Q: What does r2SCAN+SOC give for a Cl-on-C substitution (Cl_C) (site 2 of 3) in ZrTa4C5 [R-3m, no. 166] (on 1 of 20 sublattice sites) (remark: doubtful: it includes the strain energy of another functional's geometry)?
A: The ΔE_sub is 2.35 eV.

Q: What does PET-OMAD-S (machine-learned potential) give for a neutral vacant Hf site (Va_Hf) in TiHfCN [R3m, no. 160] (64-atom supercell, referenced to the pure elements)?
A: The formation energy E_f is 5.62 eV.

Task: estimate the PBE result for the neutral Na self-interstitial (Na_i) in antifluorite Na2Te (calculated in a cell of 24 atoms) (remark: doubtful).
Answer: net spin magnetisation per cell 0.000 μB and largest atomic spin magnetic moment 0.000 μB

Q: What does PBEsol give for TiNbSi4 [F222, no. 22]?
A: The formation enthalpy is -0.67 eV atom⁻¹.

Q: What does r2SCAN give for Ni3Al [Fm-3m, no. 225]?
A: The volume is 11.0 Å³/atom.

Q: What does vdW-DF-cx give for BaSr2CdFe2O6 [Cm, no. 8]?
A: The total magnetic moment per atom is 0.52 μB per atom.

Q: What does PBEsol give for Mg2LiNi3In2 [P-4m2, no. 115]?
A: The formation enthalpy is -0.23 eV atom⁻¹.

Task: estimate the r2SCAN result for a neutral H interstitial (H_i) in orthorhombic perovskite KNbO3 (calculated in a cell of 30 atoms).
Answer: maximum host-atom displacement 0.286 angstrom

Task: estimate the PBE result for a (110) surface slab of WSi2 (approx. thickness 9 Å, Ta instead of the outermost W).
Answer: DOS near EF (about ±0.2 eV) 0.659 states/eV per atom

Q: What does PBE give for Hf3As2S3 [P-62m, no. 189] (remark: doubtful: the average over energy may be far from the value at the Fermi level itself, and can even change the other way)?
A: The DOS near EF (about ±0.4 eV) is 0.175 states/eV per atom.

Q: What does LDA give for a 2D sheet of HfZrS4 [C2/m, no. 12] (3L)?
A: The conduction band minimum below the vacuum level is 5.63 eV.

Task: estimate the PBE result for a Sn-on-Ga substitution (Sn_Ga) in GaAl [R-3m, no. 166] (12.5% Sn doping).
Answer: cell parameter a 2.965 angstrom, c-axis length 14.42 angstrom, mean distance between the dopant and its 12 nearest neighbours 2.997 angstrom and change in average atomic volume 3.723 %

Task: estimate the r2SCAN result for the (110) surface of LiLu2Pt [Fm-3m] (9.6 Å film).
Answer: workfunction 3.33 eV

Task: estimate the MACE-MPA-0 (machine-learned potential) result for Ga4Al2N4SbP [Cm].
Answer: Debye temperature derived from elastic moduli 330.4 K

Q: What does PBE give for the (11-20) surface of wurtzite MgTe [P63mc] (11.5 Å film)?
A: The VBM depth below vacuum is 5.84 eV.

Q: What does PW91 give for the InAlSe3 (11-20) surface [R3c, no. 161] (slab thickness = 10.0 Å)?
A: The conduction band minimum below the vacuum level is 4.86 eV.